Calculated properties

1. PbGeSi₁₄C₄ (space group P1, no. 1): DFT (r2SCAN) formation energy from the elements 0.28 eV per atom
2. Mo₂As₂P (space group Cm, no. 8): DFT-PBEsol formation energy from the elements -0.40 eV per atom